crystal; symmetry; method; remark; result
ordered CsNa0.5Li0.5Te0.5Se0.5; I212121, no. 24; r2SCAN meta-GGA; -; static permittivity 10.4
BaSnAs; P21/m; DFT-LDA; doubtful: it includes the strain energy of another functional's geometry; energy of formation -0.67 eV per atom